Simulation summary

At the TM level, the (0 0 1) surface plane of Pd₂AsSe (P2₁/c) (14.2 Å thick) shows an electronic density of states near the Fermi level (within about 0.2 eV) of 0.502 states/eV per atom.

At the PBEsol level, the (010) surface of Ga3Al2P2Sb3 (Cm) (8.3 Å film) shows an E_vac − E_CBM of 4.2 eV.